Calculated properties

Compound	Space group	experiment	Method	Remark	Enthalpy of formation [eV per atom]
Mn3Ni3Ge2	R-3m	-	SevenNet-l3i5 (machine-learned potential)	-	-0.17
MgTiCo6C2	P4/mmm	-	PBE	doubtful: it includes the strain energy of another functional's geometry	-0.20
Bi2SbGaTe6	Cm	-	LDA	doubtful: it includes the strain energy of another functional's geometry	-0.16
Co7Sn4	P-6m2	-	r²SCAN	doubtful: it includes the strain energy of another functional's geometry	0.22
SnO2	P6_222	SnO2 (tetragonal, P42/mnm): formation enthalpy -2.006 eV/atom (298 K)	r²SCAN	-	-1.36
orthorhombic CoP	-	formation enthalpy -146 kJ/mol (298 K)	LAK	doubtful: it includes the strain energy of another functional's geometry	-0.27
BaGaSnH	P3m1	-	PBE	-	-0.52
Sb2Se2Te	R3m	-	SevenNet-l3i5 (machine-learned potential)	doubtful: it includes the strain energy of another functional's geometry	-0.21